{"compound": "2H-VTe2", "space_group": "P63/mmc", "method": "r2SCAN+rVV10", "largest atomic moment [μB]": 1.22, "magnetisation [T]": 0.00, "lead of parallel spins over the best other order [meV per magnetic atom]": -4}
{"compound": "Dy2Fe14Al3", "space_group": "R-3m", "method": "r²SCAN", "remark": "4f moments left out", "largest atomic moment [μB]": 2.80, "magnetisation [T]": 1.48, "size of the spin polarisation at Fermi level [%]": 58, "lead of parallel spins over the best other order [meV per magnetic atom]": 38}
{"compound": "Fe2GeO5", "space_group": "P-1", "method": "r2SCAN+U", "largest atomic moment [μB]": 4.00, "magnetisation [T]": 0.00, "lead of parallel spins over the best other order [meV per magnetic atom]": -48}
{"compound": "U3LiO8", "space_group": "Amm2", "method": "HSE06", "largest atomic moment [μB]": 0.88, "magnetisation [T]": 0.00, "lead of parallel spins over the best other order [meV per magnetic atom]": -5}
{"compound": "Ru2NiCeB2", "space_group": "Cmmm", "method": "r²SCAN", "remark": "the magnetic order is undecided", "largest atomic moment [μB]": 0.42, "magnetisation [T]": 0.06, "size of the spin polarisation at Fermi level [%]": 34, "lead of parallel spins over the best other order [meV per magnetic atom]": 0.0}
{"compound": "HgZn8Fe3P8O32", "space_group": "P-1", "method": "r2SCANh", "remark": "the magnetic order is undecided", "largest atomic moment [μB]": 3.55, "magnetisation [T]": 0.22}
{"compound": "Zr2Y3N4", "space_group": "P-3m1", "method": "r2SCAN+rVV10", "largest atomic moment [μB]": 0.12, "magnetisation [T]": 0.00, "size of the spin polarisation at Fermi level [%]": 0.00}
{"compound": "CoZn7Cd16Mg8Se32", "space_group": "I-4", "method": "r2SCAN+rVV10", "remark": "the magnetic order is undecided", "largest atomic moment [μB]": 2.40, "magnetisation [T]": 0.02, "lead of parallel spins over the best other order [meV per magnetic atom]": 0.0}
{"compound": "Sn8Cd3Be4IrP16", "space_group": "I-4", "method": "r²SCAN", "largest atomic moment [μB]": 0.48, "magnetisation [T]": 0.00, "lead of parallel spins over the best other order [meV per magnetic atom]": -39}
{"compound": "CuTi2Sb3", "space_group": "P-4m2", "method": "r2SCAN+rVV10", "remark": "the magnetic order is undecided", "largest atomic moment [μB]": 0.18, "magnetisation [T]": 0.05, "size of the spin polarisation at Fermi level [%]": 13}
{"compound": "CrMnB2", "space_group": "Amm2", "method": "r²SCAN", "largest atomic moment [μB]": 2.35, "magnetisation [T]": 0.00, "size of the spin polarisation at Fermi level [%]": 0.00, "lead of parallel spins over the best other order [meV per magnetic atom]": -28}
{"compound": "CoFeHo", "space_group": "Imma", "method": "r²SCAN", "remark": "4f moments left out", "largest atomic moment [μB]": 2.66, "magnetisation [T]": 0.78, "size of the spin polarisation at Fermi level [%]": 39, "lead of parallel spins over the best other order [meV per magnetic atom]": 109}